Computed values

Compound & Space group & System & experiment & Method & Remark & Result \\
\hline
tetragonal LaZn$_{3}$Si & I4mm & on the lattice of LaZn3Al & - & PBEsol & - & basal-plane ρ$_{e}$-ph at 300 K 22.02 micro-ohm cm; c-axis electron-phonon resistivity at 300 K 27.41 micro-ohm cm; electron-phonon mass enhancement parameter λ 0.401; electronic MFP λ$_{e}$ (T = 300 K) 7.940 nm \\
orthorhombic ZrZnInAl & Pmmm & - & - & LDA & - & volume 17 Å³/atom \\
CaPtAuIn & R3m & - & - & SevenNet-l3i5 (machine-learned potential) & - & frequency of the lowest Γ-point optical mode (negative values denote imaginary frequencies) 60.36 cm^-1 \\
BaPbW2O6 & Fm-3m & - & - & PBEsol & - & D(E) averaged from about 0.4 eV below to about 0.4 eV above E$_{F}$ 0.377 states/eV per atom; G$_{Hill}$ 66.74 GPa; polycrystalline Young's modulus (Hill) 181.4 GPa; frequency of the highest optical mode at Γ in the computed cell 692.6 cm^-1; Poisson's ratio ν$_{H}$ in the Hill approximation 0.359; v$_{L}$ (polycrystal) 5.381 km/s \\
LiAuP2 & C2/m & - & - & r2SCAN & - & conduction-band effective mass 0.21 m_0 \\
rhombohedral PbB$_{2}$SnO$_{6}$ & R$\bar{3}$ & - & - & HSE06 & - & frequency of the lowest Γ-point optical mode (negative values denote imaginary frequencies) 80.10 cm^-1 \\
monoclinic CaPb$_{2}$TeO$_{6}$ & C2/m & - & - & r2SCAN & - & hole conductivity effective mass (directional harmonic mean) 1.747 m_0 \\
orthorhombic HgSe & Pmmn & - & HgSe (zincblende, F-43m): density 8.24 g/cm³ & PBEsol & - & unit cell dimension a 4.338 angstrom; b lattice parameter 13.58 angstrom; c lattice constant 6.414 angstrom; crystallographic density D$_{x}$ 7.372 g/cm3; mean nearest-neighbour distance 2.624 angstrom \\
rhombohedral AuAlS$_{2}$ & R$\bar{3}$m & +2% biaxial strain in the (0001) plane & - & r2SCAN & - & strain perpendicular to the (0001) plane -0.587 % \\
monoclinic ordered HgGa$_{0.5}$Al$_{0.5}$ & C2/m & - & - & LDA & - & calculated band-gap energy 0.0 eV \\
Li2InAlSe4 & I-4 & - & - & TM & doubtful: it includes the strain energy of another functional's geometry & formation energy per atom -1.0 eV/atom \\
orthorhombic Al$_{3}$N$_{2}$P & Imm2 & - & - & PBEsol & - & incompressibility 146 GPa \\
tetragonal RuNiCu & P4mm & - & - & SevenNet-0 (machine-learned potential) & without LO-TO splitting & highest-frequency Γ mode without LO–TO splitting 273 cm^-1 \\
trigonal RuIr$_{2}$ & P$\bar{3}$m1 & - & - & PBEsol+SOC & - & D(E) averaged from about 0.2 eV below to about 0.2 eV above E$_{F}$ 0.926 states/eV per atom \\
orthorhombic Na$_{2}$CuAs & Cmcm & - & - & HSE06 & - & formation energy per atom -0.5 eV/atom \\
monoclinic NaAgO$_{2}$ & C2/c & - & - & PBEsol & without LO-TO splitting & highest-frequency Γ mode without LO–TO splitting 581 cm^-1 \\
HfO2 & Pa-3 & - & HfO2 (tetragonal, P42/nmc): density 10.01 g/cm³ (high-temperature phase) & r2SCAN & - & crystallographic density D$_{x}$ 10.18 g/cm3 \\
Hf4GaAlN2 & P-6m2 & - & - & WC & - & volume 15 Å³/atom \\
NaRhF6 & R-3, no. 148 & - & - & r2SCAN & - & D(E) averaged from about 0.2 eV below to about 0.2 eV above E$_{F}$ 0.689 states/eV per atom; spin polarization around the Fermi energy -100 %; largest on-site spin moment 1.099 μB \\
orthorhombic Mg$_{2}$Cu$_{2}$AsP & Imma & - & - & rVV10 & - & D(E) averaged from about 0.4 eV below to about 0.4 eV above E$_{F}$ 0.073 states/eV per atom \\
tetragonal ScZr$_{4}$ & I4/m & - & - & PBEsol & - & frequency of the lowest Γ-point optical mode (negative values denote imaginary frequencies) 101.6 cm^-1; basal-plane ρ$_{e}$-ph at 300 K 61.27 micro-ohm cm; c-axis electron-phonon resistivity at 300 K 60.31 micro-ohm cm; electron-phonon mass enhancement parameter λ 1.103; electronic MFP λ$_{e}$ (T = 300 K) 1.614 nm \\
cubic ScNi & Pm$\bar{3}$m & - & - & PBEsol+DMFT & - & highest long-lived on-site d-electron moment in the paramagnetic (PM) phase 0.050 μB; largest instantaneous d-shell magnetic moment 1.006 μB; mass enhancement m*/m 1.156 \\
monoclinic Ba$_{2}$SrAu$_{3}$O$_{6}$ & C2/m & - & - & HSE03 & - & volume 22 Å³/atom \\
Pb5SSe2Te2 & R3m & - & - & MACE-MPA-0 (machine-learned potential) & - & G$_{Hill}$ 21.45 GPa; polycrystalline Young's modulus (Hill) 54.99 GPa; C11 68.87 GPa; C12 24.52 GPa; C13 32.80 GPa; C33 60.58 GPa \\